Simulation summary

[r²SCAN+rVV10] CsGaRhRuO6 (space group C222_1, orthorhombic): calculated density = 5.14 g/cc, energy above the lowest-energy combination of other phases = 56 meV per atom, E_coh = 4.79 eV/atom
[DFT (r2SCAN)] VIr4Zn3(2 1 2) surface (space group Pmmn, orthorhombic): electron work function = 5.1 eV